Computed values

| compound | space group | system | method | remark | result |
|---|---|---|---|---|---|
| amorphous SiO2 with 4.1 OH groups/nm² | - | surface O atom (bonded to H and Si, and to Si of the adsorbate; donating an H bond to O; 0.1 Å below the adsorbate-free surface's top heavy atom) beside intact adsorbed SiCl2, coverage 0.69 per nm² | r²SCAN on r²SCAN+rVV10 geometries | one small patch, and a learned potential made the glass; the surface is metastable, as it has a lower form; at best metastable, as a reacted form is lower | Bader effective charge of oxygen in the ground state -1.58 e; net Bader charge of the core-ionized oxygen atom, core-hole charge included -0.93 e |
| pristine monoclinic HfO2(001) | - | surface O atom (bonded to 3 Hf; 1.7 Å below the surface's top heavy atom; one of 4 alike) | r²SCAN on r²SCAN+rVV10 geometries | the surface is metastable, as it has a lower form | Bader effective charge of oxygen in the ground state -1.27 e; net Bader charge of the core-ionized oxygen atom, core-hole charge included -0.77 e |
| pristine Cu(111) | - | O atom (bonded to Ru) of intact adsorbed RuO4, coverage 1.14 per nm² | r²SCAN on r²SCAN+rVV10 geometries | a charge-transfer final state, so the main line may lie higher | net Bader charge of the core-ionized oxygen atom, core-hole charge included -0.51 e; core-hole-induced increase in the adsorbate's Bader electron count (overestimates CT) 0.88 |
| TiN(001)/a-HfO2/TiN(001) MIM structure with 5.2 added oxygen atoms per nm² | - | O atom (bonded to 1 Ti at 1.83 Å and 2 Hf at 2.07 to 2.10 Å; 2.8 Å from the defect's centre; 1.8 Å into the amorphous HfO2 from the electrode's outer plane) at interstitial O (1.8 Å into the amorphous HfO2 from the electrode's outer plane) in a stack | r2SCAN meta-GGA | one small model of the interface; the stack has a lower, rebuilt form; includes a wider rearrangement of the stack; atoms move off their sites | Bader atomic charge QB(O) in the electronic ground state -1.24 e; electron gain on the core-hole atom in bands within about 1 eV of the Fermi level -0.01 |
| monoclinic ZrO2 | - | Y substitutional on Zr, charge -1 | r2SCAN meta-GGA | - | partial charge q from Bader analysis of one O atom 2.2 Å away from the defect center, the lower in signed value of 2 types there -1.37 e; mean net Bader charge of 2 oxygen atoms located 2.2 Å from the center of the defect (algebraically higher of 2 site types there) -1.31 e; average Bader charge of 2 O atoms 2.3 Å from the defect center (lower-valued of 2 types at that distance) -1.37 e; q_Bader(O) for one atom 2.3 Å from the defect center (higher of 2 distinct values at this distance) -1.31 e; Bader effective charge of an individual O atom at a distance of 2.4 Å from the defect center -1.37 e; Bader effective charge of an individual Zr atom at a distance of 3.4 Å from the defect center 2.65 e |
| bixbyite In2O3 | Ia-3 | Te on O's site, charge 0 | r2SCAN meta-GGA | - | q_Bader(O) averaged over 3 atoms 3.2 Å from the defect center -1.29 e; Bader effective charge of an individual O atom at a distance of 3.3 Å from the defect center -1.28 e; Bader effective charge of an individual O atom at a distance of 3.4 Å from the defect center -1.28 e; Bader effective charge of an individual O atom at a distance of 3.5 Å from the defect center -1.29 e; Bader effective charge of an individual In atom at a distance of 3.5 Å from the defect center 1.93 e; Bader effective charge of an individual O atom at a distance of 3.6 Å from the defect center -1.28 e |
| bare Pt(111) | - | O atom (in C8H10O2Ru; bonded to C; one of 2 alike) of the adsorbed product of the step Ru(dmbd)(CO)3 → Ru(dmbd)(CO)2* + CO* (dmbd = 2,3-dimethylbutadiene), coverage 0.94 per nm² | r²SCAN on r²SCAN+rVV10 geometries | the program warned about the relaxation's electronic state; the product may have lower forms | Bader effective charge of oxygen in the ground state -1.14 e; net Bader charge of the core-ionized oxygen atom, core-hole charge included -0.73 e; core-hole-induced increase in the adsorbate's Bader electron count (overestimates CT) 0.84; max–min spread in initial-state O 1s chemical shifts among like atoms 0.20 eV |
| beta-Ga2O3 | C2/m | S on O's site next to interstitial H, charge +1, on the O site with 3 Ga at 1.84 to 1.94 Å | r2SCAN meta-GGA | - | Bader effective charge of an individual O atom at a distance of 1.8 Å from the defect center -1.30 e; Bader effective charge of an individual Ga atom at a distance of 2.3 Å from the defect center 1.77 e; q_Bader(Ga) averaged over 2 atoms 2.5 Å from the defect center 1.90 e; Bader effective charge of an individual O atom at a distance of 2.6 Å from the defect center -1.30 e; q_Bader(O) averaged over 2 atoms 2.7 Å from the defect center -1.31 e; Bader effective charge of an individual Ga atom at a distance of 2.8 Å from the defect center 1.99 e |
| fluorinated α-Al2O3(1-102), with 8.2 terminal F and 8.2 bridging F per nm² | - | surface O atom (bonded to 4 Al; 3.5 Å below the surface's top heavy atom; one of 10 alike) | r²SCAN on r²SCAN+rVV10 geometries | the surface is metastable, as it has a lower form | Bader effective charge of oxygen in the ground state -1.66 e; net Bader charge of the core-ionized oxygen atom, core-hole charge included -0.95 e |
| clean TiN(100) | - | O atom (bonded to Mo, and to Ti of the surface; one of 2 alike) of intact adsorbed MoO2Cl2, coverage 0.86 per nm² | r²SCAN on r²SCAN+rVV10 geometries | - | Bader effective charge of oxygen in the ground state -1.02 e; net Bader charge of the core-ionized oxygen atom, core-hole charge included -0.71 e; core-hole-induced increase in the adsorbate's Bader electron count (overestimates CT) 0.84 |
| clean NiAl(110) | - | O atom (bonded to C; O-C 1.14 Å; one of 2 alike) of intact adsorbed Ni(CO)4, coverage 1.08 per nm² | r²SCAN on r²SCAN+rVV10 geometries | partly dissociated, with a bond stretched by over 18%; at best metastable, as a reacted form is lower | Bader effective charge of oxygen in the ground state -1.12 e; net Bader charge of the core-ionized oxygen atom, core-hole charge included -0.72 e; core-hole-induced increase in the adsorbate's Bader electron count (overestimates CT) 0.89 |
| rutile SnO2 | P42/mnm | vacancy of O next to a vacancy of Sn, charge -2 | r2SCAN meta-GGA | - | q_Bader(O) averaged over 3 atoms 3.2 Å from the defect center -1.27 e; q_Bader(O) averaged over 2 atoms 3.7 Å from the defect center -1.27 e; Bader effective charge of an individual O atom at a distance of 3.8 Å from the defect center -1.29 e; Bader effective charge of an individual Sn atom at a distance of 3.9 Å from the defect center 2.57 e; Bader effective charge of an individual O atom at a distance of 4.0 Å from the defect center -1.28 e; Bader effective charge of an individual Sn atom at a distance of 4.1 Å from the defect center 2.54 e |
| InGaZnO4 | No. 10 | interstitial O, Ga and Zn ordered in rows, charge -2, atom: O with 1 Ga at 1.87 Å, 3 Zn at 1.97 to 2.19 Å and 1 O at 2.42 Å, part of the defect | r2SCAN meta-GGA | - | ground-state partial charge on oxygen from Bader analysis -1.28 e |
| gaseous hydrogen peroxide (H2O2) | - | O atom (bonded to H and O; one of 2 alike), isolated molecule | r²SCAN on r²SCAN+rVV10 geometries | - | Bader effective charge of oxygen in the ground state -0.67 e; net Bader charge of the core-ionized oxygen atom, core-hole charge included -0.34 e |
| sinoite (Si2N2O) | - | N-site vacancy adjacent to an O-on-N antisite defect, charge -2 | r2SCAN meta-GGA | the vacancy's electrons may be shared out unevenly | Bader effective charge of an individual O atom at a distance of 3.1 Å from the defect center -1.64 e; Bader effective charge of an individual N atom at a distance of 3.5 Å from the defect center -2.32 e; Bader effective charge of an individual Si atom at a distance of 3.5 Å from the defect center 1.89 e; Bader effective charge of an individual O atom at a distance of 3.6 Å from the defect center -1.64 e |
| Si(100)-(2×1) slab with one OH at the same end of every dimer in a row and one H at the opposite end | - | O atom (in a molecule with no bond to the surface; bonded to C; accepting an H bond from O) of intact adsorbed HCOOH, coverage 0.85 per nm² | r²SCAN on r²SCAN+rVV10 geometries | at best metastable, as a reacted form is lower; less sure, as electrons probably drifted into a level that the hole pulls down | net Bader charge of the core-ionized oxygen atom, core-hole charge included -0.70 e; core-hole-induced increase in the adsorbate's Bader electron count (overestimates CT) 0.16 |
| pristine Mo(110) | - | O atom (bonded to N, and to Mo of the surface) of intact adsorbed N2O, coverage 0.89 per nm² | r²SCAN on r²SCAN+rVV10 geometries | at best metastable, as a reacted form is lower | Bader effective charge of oxygen in the ground state -0.67 e; net Bader charge of the core-ionized oxygen atom, core-hole charge included -0.49 e; core-hole-induced increase in the adsorbate's Bader electron count (overestimates CT) 0.80 |
| an extra O atom in amorphous W2N | - | in one cell, at the most stable site, with nearby atoms W 1.99, W 2.05, W 2.25, N 2.27 Å away | r2SCAN meta-GGA | a learned potential made the glass | Bader effective charge of O -1.17 e; approximate volume change per added O atom 5.8 Å^3; max. host atom displacement (N moves most) 0.39 Å |
| Ni3Si | No. 221 | V_Ni–O complex, O next to 1 Si and 2 Ni | r2SCAN meta-GGA | - | net Bader charge of oxygen -1.30 e; Bader atomic volume of oxygen 9.6 Å^3 |
| ZrSiO4 | I41/amd | vacancy of Si, charge -4, atom: O with 2 Zr at 1.90 to 2.01 Å, 1.8 Å from the defect | r2SCAN meta-GGA | - | ground-state partial charge on oxygen from Bader analysis -1.16 e; defect-induced change in the Bader charge on oxygen 0.32 e |
| pristine β-Si3N4(0001) | - | O atom (bonded to H and C; donating an H bond to O) of intact adsorbed acetylacetone (enol), coverage 0.67 per nm² | r²SCAN on r²SCAN+rVV10 geometries | the surface is metastable, as it has a lower form; at best metastable, as a reacted form is lower | Bader effective charge of oxygen in the ground state -1.22 e |
| hydroxylated anatase TiO2(001) at a terminal OH coverage of 4.7 nm⁻² | - | surface O atom (bonded to Ti, and to Ti of the adsorbate; level with the adsorbate-free surface's top heavy atom) beside the adsorbed product of the step O-Ti(NMe2)3* + H2O → O-Ti(NMe2)2(OH)* + HNMe2 (earlier: Ti(NMe2)4 binds at O-H and loses NMe2 as HNMe2), coverage 0.78 per nm² | r²SCAN on r²SCAN+rVV10 geometries | the real surface's full reconstruction is left out; the product may have lower forms | Bader effective charge of oxygen in the ground state -1.09 e; net Bader charge of the core-ionized oxygen atom, core-hole charge included -0.69 e |
| clean MgO(100) | - | surface O atom (bonded to 5 Mg, and to In of the adsorbate; 0.2 Å above the adsorbate-free surface's top heavy atom) beside intact adsorbed InMe3, coverage 0.71 per nm² | r²SCAN on r²SCAN+rVV10 geometries | - | Bader effective charge of oxygen in the ground state -1.61 e; net Bader charge of the core-ionized oxygen atom, core-hole charge included -0.94 e |
| gaseous tris(tert-butoxo)bismuth (Bi(OtBu)3) | - | O atom (bonded to C and Bi; one of 3 alike), isolated molecule | r²SCAN on r²SCAN+rVV10 geometries | - | Bader effective charge of oxygen in the ground state -1.15 e; net Bader charge of the core-ionized oxygen atom, core-hole charge included -0.70 e; max–min spread in initial-state O 1s chemical shifts among like atoms 0.11 eV |
| one oxygen atom introduced into the amorphous Mo2C structure | - | in one cell, at the most stable site, with nearby atoms Mo 2.06, Mo 2.08, Mo 2.16, Mo 2.21, Mo 2.37 Å away | r2SCAN meta-GGA | a learned potential made the glass | Bader effective charge of O -1.21 e; approximate volume change per added O atom 4.7 Å^3; max. host atom displacement (Mo moves most) 0.88 Å |
| pristine W(110) | - | O atom (bonded to C, and to 2 W of the surface) of intact adsorbed HCOOH, coverage 0.88 per nm² | r²SCAN on r²SCAN+rVV10 geometries | - | Bader effective charge of oxygen in the ground state -1.17 e; net Bader charge of the core-ionized oxygen atom, core-hole charge included -0.76 e; core-hole-induced increase in the adsorbate's Bader electron count (overestimates CT) 0.58 |
| TiAlN2 | No. 141 | V_Ti–O complex, O next to 1 N and 1 Al, one Al atom moved from its own site to a site of Ti, host N displaced off the lattice sites | r2SCAN meta-GGA | - | net Bader charge of oxygen -0.94 e; Bader atomic volume of oxygen 9.3 Å^3 |
| cubic Y2O3 | - | interstitial H adjacent to an Y-site vacancy, charge -2, on the Y site with 6 O at 2.25 to 2.33 Å, atom: O with 3 Y at 2.13 to 2.22 Å, 2.6 Å from the defect | r2SCAN meta-GGA | - | ground-state partial charge on oxygen from Bader analysis -1.42 e; defect-induced change in the Bader charge on oxygen 0.05 e |
| ordered Hf0.5Zr0.5O2 | No. 7 | Al substitutional on Zr adjacent to an Al substitutional on Hf, polar orthorhombic phase, Hf and Zr in alternate (001) planes, charge -2 | r2SCAN meta-GGA | - | Bader effective charge of an individual O atom at a distance of 3.8 Å from the defect center -1.43 e; q_Bader(O) averaged over 2 atoms 3.9 Å from the defect center -1.39 e; Bader effective charge of an individual Hf atom at a distance of 5.3 Å from the defect center 2.65 e |
| A-type La2O3 | - | Sb substitutional on La, charge -2, on the O site with 4 La at 2.37 to 2.45 Å, atom: O with 5 La at 2.37 to 2.88 Å and 2 O at 2.89 to 3.00 Å, 3.0 Å from the defect | r2SCAN meta-GGA | - | ground-state partial charge on oxygen from Bader analysis -1.40 e; defect-induced change in the Bader charge on oxygen 0.04 e |
| Ru(0001), with a quarter layer of O in hcp hollows (2×2) | - | surface O atom (bonded to 3 Ru, and to Hf of the adsorbate; 0.2 Å above the adsorbate-free surface's top heavy atom) beside reacted HfCp2Me2 (split into C11H13Hf (on O) and CH3 (on Ru)), coverage 0.99 per nm² | r²SCAN on r²SCAN+rVV10 geometries | other products may be lower | Bader effective charge of oxygen in the ground state -1.10 e; net Bader charge of the core-ionized oxygen atom, core-hole charge included -0.77 e |
| W(110)/a-Al2O3/W(110) (+6.2 O/nm²) | - | O atom (bonded to 4 Al at 1.78 to 1.95 Å; 3.3 Å into the amorphous Al2O3 from the electrode's outer plane) in a stack | r2SCAN meta-GGA | one small model of the interface; the stack has a lower, rebuilt form | Bader atomic charge QB(O) in the electronic ground state -1.75 e; electron gain on the core-hole atom in bands within about 1 eV of the Fermi level 0.00 |